Computed values

When Sc$_2$ZrGaN (space group P4/mmm) is calculated with OFR2, the electronic density of states near the Fermi level (within about 0.4 eV) is 0.511 states/eV per atom.